Computed values

Task: estimate the PBEsol result for ScAgSe2 (P-3m1) (-0.75% biaxial strain in the (0001) plane) (remark: without LO-TO splitting).
Answer: top zone-centre optical mode 264 cm⁻¹

Task: estimate the PBEsol result for GaAl₂P₃ (I-4m2) (ε_[001] = +0.8%, uniaxial).
Answer: V/N 20.4 A^3/atom

Q: What does LDA give for nitratine (NaNO3) (R-3c)?
A: The electron effective mass is 2.51 m0.

Task: estimate the LDA result for antifluorite Rb2S (Fm-3m) (at 8 GPa).
Answer: lowest q = 0 optical phonon frequency ν_opt (minus sign if imaginary) 118.4 cm⁻¹, mean clamped-ion dielectric constant 3.717, directionally averaged long-wavelength refractive index 1.928 and birefringence (n_e − n_o) 0.000